ruthenia (P42/mnm, no. 136), nitrogen interstitial, N takes a site of O and pushes that atom out, under 1 bar of N2, if no compound forms
functional: r2SCAN+rVV10 on rescaled r2SCAN geometries
remark: not checked against measurements; run without spin, though r2SCAN would give the crystal moments
log₁₀ ceq (dissolved N atoms per host atom, T = 100 °C): -55.5
log₁₀ ceq (dissolved N atoms per host atom, T = 400 °C): -32.6
log₁₀ ceq (dissolved N atoms per host atom, T = 800 °C): -21.9

amorphous GaZnO_x (Ga/Zn = 5/1), Ga atom (with a share of the trapped electrons; neighbours O at 1.89, 1.98 and 2.00 Å; nearest metal Zn at 2.54 Å; 2.34 Å from the defect) at interstitial H (charge -1; as a hydroxyl; nearest metals Zn at 2.3 Å, Ga at 2.3 Å, Ga at 2.4 Å, Ga at 2.7 Å and Ga at 3.0 Å)
functional: HSE06 ΔSCF on r2SCAN geometries
remark: not checked against measurements; a learned potential made the glass; metals trap two of the electrons; includes a lasting rearrangement of the glass; without the cell's charged background, about 0.2 eV higher per unit of positive charge
Ga 2p core-level binding energy shift relative to the Ga average in the defect-free film: -0.68 eV

adsorbed CH3C(CH2)NCCH3 → adsorbed CH3CNC(CH2)CH2 + adsorbed H on θ-CuAl2(101) with Al/Cu termination
functional: optB88-vdW//rev-vdW-DF2
remark: not checked against measurements
ΔEr (each adsorbed species calculated separately): 0.17 eV

hexagonal lanthanum sesquioxide (P-3m1, no. 164), cobalt replacing lanthanum, net spin 3 μB at charge -1 and 2 μB at charge -2, in a metastable form at charge -2
functional: HSE06
remark: it has rearranged away from the named sites; the carrier changes its orbital on the way; a real capture probably passes through an excited state; one vibration describes it poorly; the host also self-traps holes; from an extrapolated curve; such barriers missed their lab check, and real ones can be far lower
Marcus barrier for hole capture in charge state -2: 1.13 eV

4H-carborundum (P63mc, no. 186), complex formed by scandium replacing silicon and chlorine replacing carbon, 4H polytype, charge -1, spin 1/2, on the hexagonal site of C and the quasi-cubic site of Si, about C1 symmetry, nucleus: C with 4 Si at 1.83 to 1.90 Å, 1.83 Å from the atom with the most spin
functional: r2SCAN on HSE06 geometries
spin-up minus spin-down electron count in the atom's Voronoi cell: 0.029 electrons

hafnium(IV) oxide (Pca21, no. 29), complex formed by titanium replacing hafnium and scandium replacing hafnium, charge 0, spin 1/2, about C1 symmetry, nucleus: O with 1 Ti at 2.03 Å and 2 Hf at 2.08 to 2.16 Å, 2.56 Å from the atom with the most spin
functional: PBEsol on HSE06 geometries
remark: a lower, rearranged state exists; the electron may be partly the host's own
¹⁷O A_iso: -7.38 MHz
¹⁷O dipolar hyperfine coupling T (A∥ = a_iso + 2T): -18.2 MHz
¹⁷O CQ: -1.29 MHz
spin-up minus spin-down electron count in the atom's Voronoi cell: 0.118 electrons

an N vacancy near the interface of amorphous Al2O3 on amorphous Si3N4, 5.2 Å into the amorphous Si3N4 from interface 2, at a site bonded to 3 Si
functional: r2SCAN
remark: one site in one model; a metastable level in HSE06; the same calculation in HSE06 missed its lab check
ε(+1/0) − E_VBM, a-Si3N4: 1.81 eV
ε(0/-1) − E_VBM, a-Si3N4: 1.47 eV
ε(-1/-2) − E_VBM, a-Si3N4: 2.57 eV

diamond(111) fully terminated by H, one per top-layer C atom, etch step (*C)2CH2 + H(g) → (*C)CH3 + *C• (H• breaking the C-C back bond; once the site has reacted with 1 H2), 0.88 nm² cell
functional: ωB97M-V//r2SCAN+rVV10
remark: not checked against measurements
pre-reaction adsorption energy, negative for a bound state: 0.10 eV

hydroxylated α-cristobalite SiO2(101) (single silanols, 4.9 OH/nm²), reaction O-WF5* + MeOH → O-WF4(OMe)* + HF (co-reactant's ligand exchange; following O-H* + WF6 → O-WF5* + HF; the grafted W is bonded to one O of the surface), 1.63 nm² cell
functional: HSE06-D3(BJ)//r2SCAN+rVV10
computed initial band gap Eg of the thin slab with its surface states: 4.51 eV
position of the slab's highest filled level on the vacuum scale prior to the reaction step: -9.41 eV
vacuum-aligned lowest empty level of the slab before the surface reaction: -4.90 eV
computed E_gap (thin slab, incl. surface states, TS): 4.82 eV
computed HOMO–LUMO gap of the thin slab after reaction (including surface states, any gaseous by-product removed): 5.02 eV
slab HOMO energy vs. vacuum after reaction (any gas-phase product removed): -9.02 eV

amorphous InZnO_x (In/Zn = 1/2), O atom (bonded to 1 In and 4 Zn; 2.72 Å from the defect) at an O vacancy (charge 0; the missing O was bonded to 3 Zn; nearest metals Zn at 1.5 Å, Zn at 1.7 Å, Zn at 1.7 Å, Zn at 2.9 Å and Zn at 3.2 Å)
functional: HSE06 on r2SCAN geometries
remark: such values missed their lab check; a learned potential made the glass
oxygen-17 quadrupolar coupling C_Q: -1.01 MHz

the reaction Ni(tmeda)(C2H5)Cl* → Ni(tmeda)Cl* + C2H5* on Al-terminated Ni2Al3(10-11), tmeda: tetramethylethylenediamine
functional: harmonic transition-state theory on r2SCAN+rVV10//rev-vdW-DF2
remark: the same calculation in rev-vdW-DF2 missed its lab check on barriers; a bond is so stretched that an adsorbate may be little more than its pieces; a pose with a barely broken bond is lower
log10 of the forward rate constant in s⁻¹ at 200 °C: 8.9
log10 of the forward rate constant in s⁻¹ at 300 °C: 9.6
log10 of the forward rate constant in s⁻¹ at 400 °C: 10.1

perfect crystal of fcc Cu, pulled normal to (335) at 0 K with the lateral lattice held and no shear, in its smallest cell, which allows no slip, tension positive
functional: RPBE
σn at ε = 30%: 17.0 GPa

glassy GeSe2, reaction Se-Se + HCl → Se-Cl + H-Se of one molecule with one Se-Se bond, at one 2.35 Å bond picked as typical, with the attacked Se bonded to 1 Se and 1 Ge, and the leaving Se to 1 Se and 1 Ge at an angle of 99° to the bond
functional: r2SCAN+rVV10
remark: a learned potential made the glass; other bonds change too; rough, as the saddle's unstable mode wasn't resolved
ZPE correction to the TS energy (relative to the gas-phase molecule and the empty glass): -0.01 eV

silicon-rich hydrogenated amorphous silicon nitride (SiN:H) with 13% H (modelled as Si52N56H16), one N2 molecule, at one cell's lowest site, centred 2.54 Å from the nearest atom of the undisturbed glass, closest contact N to H 2.44 Å, at rest
functional: r2SCAN+rVV10
remark: the glass is a bond-switching model; for the intact gas, which may also react with the glass
guest harm. vib. freq. (highest, glass fixed): 2480 cm⁻¹
rigid-host harmonic frequency ω of guest mode 2 (in descending order of frequency): 180 cm⁻¹
harmonic vibrational frequency of the guest's 3rd highest mode with the glass atoms frozen: 150 cm⁻¹
4th highest harmonic eigenfrequency of the guest with the glass immobilised: 120 cm⁻¹
5th highest harmonic eigenfrequency of the guest with the glass immobilised: 90 cm⁻¹
6th highest harmonic eigenfrequency of the guest with the glass immobilised: 90 cm⁻¹

P substituting for Si at the coincidence interface of tetragonal MoSi2(110) with TiN(001), one solute atom per 1.06 nm², matched at 6:12 surface cells, rotated by 1.7°, TiN strained by 2.7% and -3.8%
functional: RPBE
remark: the same calculation in r2SCAN missed its lab check; an idealized interface, with no sites tried inside the TiN
free-surface minus interface segregation energy per solute atom (Rice-Wang, negative = embrittling), with the solute on the TiN fracture surface: 1.58 eV

amorphous Al2O3 with a surface OH density of 7.2 nm⁻², O atom (bonded to H and C; accepting an H bond from O, donating 2 H bonds to O) of intact adsorbed 2,2,6,6-tetramethyl-3,5-heptanedione (enol), coverage 0.45 per nm²
functional: HSE06 ΔSCF on r2SCAN+rVV10 geometries
remark: not checked against measurements; one small patch, and a learned potential made the glass; the surface is metastable, as it has a lower form
core-level O 1s binding-energy shift (relative to O bonded to H and C in gaseous Hthd): 0.62 eV